According to r2SCAN+rVV10, the reaction TaCl5 → TaCl4* + Cl* at a full inhibitor layer of butanethiol (bound by BuSH → C4H9S* + ½ H2; 5.7 per nm²) on clean ruthenium (0001) surface (supercell area of 1.57 nm²) (remark: an unconfirmed saddle; the inhibitors move aside, over an unknown barrier) has an interatomic distance between the reacting tantalum and chlorine atoms at the transition state of 2.85 Å, an interatomic distance between the reacting tantalum and ruthenium atoms at the transition state of 3.46 Å and an interatomic distance between the reacting chlorine and ruthenium atoms at the transition state of 2.36 Å.